First-principles data

With HSE, we obtain for the francium sodium chromium chloride Fr$_2$NaCrCl$_6$ (space group Fm$\bar{3}$m) a computed lowest direct bandgap of 3.85 eV and a computed E$_{gap}$ with SO coupling of 3.79 eV. Experimentally, Nb2O5 (orthorhombic, Pbam) has a band gap of 3.5 eV. Calculations on M-Nb$_2$O$_5$ with GW (G0W0@r²SCAN) yield a computed lowest direct bandgap of 3.68 eV, a QP weight at the VBM of 0.73, a quasi-particle pole strength at the conduction band bottom of 0.80, a computed E$_{gap}$ with SO coupling of 3.21 eV and a computed lowest direct energy gap with spin–orbit effects of 3.68 eV. With r²SCAN, we obtain for NdGdZn$_2$As$_2$O$_2$ (space group P4mm) (remark: 4f levels left out) a computed lowest direct bandgap of 1.30 eV. Calculations on NaLiPo (space group Pnma) with HSE yield a computed lowest direct bandgap of 1.95 eV, a computed E$_{gap}$ with SO coupling of 1.19 eV and a computed lowest direct energy gap with spin–orbit effects of 1.19 eV.